First-principles data

According to rev-vdW-DF2//r²SCAN+rVV10, the reaction Hf(NMe2)4 → C8H23HfN4* + H* (by C-H scission; Hf(NMe2)4 = tetrakis(dimethylamido)hafnium) at a full inhibitor layer of acetylacetone (enol) (bound by Hacac → C5H7O2* + ½ H2; 2.4 per nm²), less one molecule per cell, on clean Pt(111) (simulation cell cross-section 1.67 nm²) (remark: not checked against measurements) has a transition-state energy (relative to the separated reactants) of -0.64 eV, an activation barrier (from the adsorbed state) of 0.40 eV, a shift of the transition-state energy by the inhibitor (inhibited less uninhibited surface, each at its best site) of 2.13 eV and a reaction energy (from the separated reactants to the adsorbed products) of -1.20 eV. At the r2SCAN level, an O atom (bonded to 1 In and 3 Zn; 2.86 Å from the defect) at an O vacancy holding one H (charge +1; as H on metal; the missing O was bonded to 2 In and 1 Zn; nearest metals Zn at 1.8 Å, In at 2.1 Å, Zn at 2.7 Å, In at 2.7 Å and Zn at 2.9 Å) in amorphous In-Zn oxide (In:Zn = 1:3) (remark: such values missed their lab check; a learned potential made the glass; includes a lasting rearrangement of the glass) shows a quadrupole coupling C_Q of ¹⁷O of 2.77 MHz and a field-gradient asymmetry η of 0.38. According to HSE06, interstitial O in amorphous In2O3 (at a site where it rests at charge 0 as a peroxide ion, with O bonded to In at 2.22 Å, In at 2.28 Å, In at 2.34 Å, and O bonded to In at 2.15 Å, In at 2.51 Å) (remark: a learned potential made the glass; not checked against measurements, and a related check on crystals missed; the RPA puts such levels lower in energy; one site in one model) has a transition level below conduction band (0/-2) of 0.41 eV. At the PBEsol ΔSCF on r²SCAN+rVV10 geometries level, an N atom (in C8H25N4Zr; bonded to 2 C and Zr, and to Ga of the surface) of reacted Zr(NMe2)4 (turned into C8H25N4Zr (with H from the slab, on Ga and O)) on amorphous InGaZnO4 with 6.9 OH per nm² (coverage 0.86 per nm²) (remark: its lab check passed, but had no case like this; one small patch, and a learned potential made the glass; the surface is metastable, as it has a lower form; other products may be lower) shows a core-level N 1s binding energy (from the vacuum level of the adsorbate-free surface, calibrated to one measured line) of 403.40 eV.